RPBE//rev-vdW-DF2 predicts that NH3 coadsorbed with acac on Rh(111) (acac preadsorbed at 1.3 nm⁻²) (1.57 nm² cell, acac: acetylacetonate) (remark: the same calculation in rev-vdW-DF2 missed its lab check on clean surfaces; the clean surface's cell may differ in width) has a change in adsorbate binding energy from the clean surface (positive = weakened, negative = strengthened) of -0.08 eV. RPBE//rev-vdW-DF2 predicts that SiH3SiH2 coadsorbed with acac on Ru(0001) (acac preadsorbed at 2.5 nm⁻²) (1.59 nm² cell, acac: acetylacetonate) (remark: the same calculation in rev-vdW-DF2 missed its lab check on clean surfaces; an adsorbate has partly split; an adsorbed state may be short-lived; the clean surface's cell may differ in width) has a change in adsorbate binding energy from the clean surface (positive = weakened, negative = strengthened) of 0.84 eV.